Calculated properties

With r2SCAN, we obtain for CaIn$_2$S$_4$ (calcium indium sulfide) in Cccm an E$_{form}$ of -1.2 eV atom⁻¹.